DFT results

When Nb5Co3B10 (C2/m) is calculated with r2SCAN, the energy of formation is -0.69 eV/atom.